crystal & space group & case & theory & remark & result \\
\hline
CuGaSi$_2$As$_4$ & I$\bar{4}$, No. 82 & temperature: 300 & Boltzmann equation in r²SCAN & - & avg. lattice thermal conductivity (LTC) at 300 K with the r2SCAN meta-GGA 27.3 W m-1 K-1; lowest directional κ$_L$ at 300 K (r2SCAN, phonon BTE) 25.97 W m-1 K-1; κ$_{ph}$ anisotropy ratio (max/min, 300 K, r2SCAN-BTE) 1.08; average frequency-normalised phonon linewidth at 300 K (Boltzmann transport, r2SCAN) 0.43 %; coherence fraction κ$_C$/(κ$_P$ + κ$_C$) at 300 K from r2SCAN BTE calculations 0.26 % \\
LaCd$_2$ & P6/mmm, No. 191 & - & r2SCAN & the magnetic order is undecided & largest atom-resolved magnetic moment 0.12 Bohr magnetons; magnetization 0.00 T; magnitude of the spin polarisation P at the Fermi energy 0.00 %; energetic preference for ferromagnetism over the lowest-lying alternative ordering -3 meV per magnetic atom \\
Ba$_3$HgCo$_2$O$_6$ & C2, No. 5 & - & r²SCAN+U & - & E$_f$ -2.0 eV/atom \\
vacancy-ordered double perovskite cesium tellurium bromide & - & temperature: 600, bands: hse06, doping: 21 & Boltzmann transport at a constant relaxation time (r²SCAN's bands fitted to HSE06's, with spin-orbit coupling) & - & thermopower at 600 K for hole doping of 10²¹ cm⁻³ within the constant scattering time approximation 132 μV K⁻¹; hole conductivity effective mass at p = 10²¹ cm⁻³ and 600 K 2.00 m_e; Fermi surface complexity factor at a hole concentration of 10²¹ cm⁻³ and 600 K 1.4; maximum p-type power factor at 600 K (τ = 10 fs) 28.0 μW/(cm K²); maximum p-type power factor along the best axis at 600 K (τ = 10 fs) 28.0 μW/(cm K²); p-type PF_best/PF_worst at 600 K and the optimal doping for the best axis 1.0 \\
EuTa$_2$O$_6$ & Pnma, No. 62 & temperature: 300 & Boltzmann equation in the hybrid HSE06 & - & mean fractional phonon linewidth ⟨Γ/ω⟩ at T = 300 K from HSE06 2.1 %; ratio of coherences' conductivity κ$_C$ to total lattice thermal conductivity at 300 K (Boltzmann equation, HSE06) 10.94 % \\
Mg$_4$VO$_5$ & R$\bar{3}$m, No. 166 & temperature: 300 & r²SCAN+U & - & four-phonon contribution to the total scattering rate of heat-carrying phonons at 300 K (BTE, r2SCAN+U) 8.1 %; r2SCAN+U BTE phonon MFP at 50% thermal conductivity accumulation at 300 K 22.6 nm; enhancement of lattice thermal conductivity by isotopic purification at 300 K (r2SCAN+U) 9.4 % \\
Sr$_2$Ni$_5$Ge$_3$ & R$\bar{3}$m, No. 166 & - & r2SCAN & - & E$_f$ -0.4 eV/atom \\
RbTi$_4$Ge$_4$Te$_4$ & Cmmm, No. 65 & - & r2SCAN & - & shear modulus 26 GPa; E 64 GPa \\
hexagonal Laves phase MgCo$_2$ & - & - & r2SCAN & - & compression modulus 124 GPa \\
Ni$_2$(AsO$_4$)Cl & I4$_1$/amd, No. 141 & - & r²SCAN+U & - & largest atom-resolved magnetic moment 1.67 Bohr magnetons; magnetization 0.00 T; energetic preference for ferromagnetism over the lowest-lying alternative ordering -17 meV per magnetic atom \\
chromium dinitride & P$\bar{6}$m2, No. 187 & - & r2SCAN & - & E$_f$ -0.3 eV/atom \\
BeMo$_2$O$_4$ & Ima2, No. 46 & - & r²SCAN+U & - & V/N 10 Å³ per atom \\
Cs5RbIn2Bi2As2 & C2 & - & r²SCAN+rVV10 & - & E$_f$ -0.6 eV/atom \\
TlIn2I3 & P-3m1 & (02-21) surface & r²SCAN+rVV10 & - & surface energy 0.3 J m⁻² \\
ScIrSe$_3$ & P2$_1$/c, No. 14 & spin polarization neglected & r2SCAN & - & E$_f$ -1.0 eV/atom \\
Hf3O2 & R-3c & spin-orbit: if heavy & the bands' velocities (r²SCAN, with PBEsol's spin-orbit correction) & - & Drude plasma frequency calculated with r2SCAN 1.87 eV \\